Computed values

At the LDA level, ordered SnS$_{1.25}$Se$_{0.75}$ (P3m1) shows an elastic stiffness c33 of 34.52 GPa, an elastic stiffness c44 of 12.09 GPa and a Poisson's ratio (Voigt–Reuss–Hill average) of 0.247. According to rVV10, GeCl$_{2}$ (P$\bar{3}$m1) has a ρ of 3.068 g cm⁻³, a mean nearest-neighbor separation of 2.721 angstrom, an a of 3.936 angstrom, a lattice constant c of 5.790 angstrom and a mean Ge-site bond distance (CN = 6) of 2.721 angstrom. At the PBEsol level, MgBeO$_{2}$ (P3m1) (uniaxial strain ∥ [1$\bar{1}$00]: +1.5%, transverse dimensions constant) shows a calculated electronic band gap of 4.42 eV. At the r2SCAN level, Au$_{2}$In (I4/mmm) (with the lattice vectors of Au$_{2}$Al) shows a mean nearest-neighbor separation of 2.770 angstrom and a mean In-site bond distance (CN = 14) of 2.959 angstrom. According to PBE, ordered Cd$_{0.5}$Zn$_{0.5}$Te (R3m) ((0001) biaxial strain, ε$_{∥}$ = +2%, ε$_{⊥}$ = 0) has a lowest q = 0 optical phonon frequency ν$_{opt}$ (minus sign if imaginary) of 36.29 1/cm. According to GW (G₀W₀@PBE), GaAlN2 (P3m1) has a calculated direct band gap of 4.306 eV. At the PBE0 level, Ba2HfZrO6 (Fm-3m) shows a calculated direct band gap of 5.644 eV. According to PBEsol, TaV2MoSe6 (R3) (remark: doubtful: it includes the strain energy of another functional's geometry) has a formation energy from the elements of -0.56 eV/atom. According to EAM (force field), Ag$_{2}$CuAl (I$\bar{4}$m2) (remark: without LO-TO splitting) has a maximum zone-center phonon frequency (no LO-TO splitting) of 249 1/cm. According to PBE+U, Na$_{2}$Fe$_{2}$Nb$_{4}$O$_{13}$ (C2/m) has an a of 16.07 angstrom, a b lattice parameter of 3.889 angstrom, a lattice constant c of 9.700 angstrom and a lattice angle β of the conventional cell of 99.40 °. According to PET-MAD-S 1.6 (machine-learned potential), CsW$_{2}$S$_{6}$ (Fd$\bar{3}$m) (remark: without LO-TO splitting) has a maximum zone-center phonon frequency (no LO-TO splitting) of 483 1/cm. At the PBE level, TaNbO$_{5}$ (Pmm2) shows an orientationally averaged effective hole mass (harmonic average) of 1.970 m_e. According to PBEsol, Ti$_{2}$InC MAX phase (at a pressure of 6 GPa) has an a of 3.070 angstrom, a lattice constant c of 13.82 angstrom, a ρ of 6.552 g cm⁻³, a mean nearest-neighbor separation of 2.302 angstrom, a shortest Ti nearest-neighbour distance of 2.088 angstrom and a maximum first-shell Ti–neighbour separation r$_{max}$ of 2.088 angstrom. In the lab, Ti2InC (MAX phase, P63/mmc) at ambient pressure shows a = 3.13, c = 14.06 Å. In the lab, Ti2InC (P63/mmc) at ambient pressure shows a density of 6.2 g/cm³ (theoretical density from lattice parameters). According to PET-OMat-S (machine-learned potential), BaCrSTe (Pmm2) has a lowest q = 0 optical phonon frequency ν$_{opt}$ (minus sign if imaginary) of -75.82 1/cm. According to r2SCAN, Y4PSe3 (Pm-3m) has a density of states N(E) averaged over approximately E$_{F}$ ± 0.2 eV of 0.381 states/eV per atom. According to PBE, Mn$_{2}$Pd$_{3}$Sn (P$\bar{3}$m1) has a net magnetic moment μ of 1.43 Bohr magnetons per atom.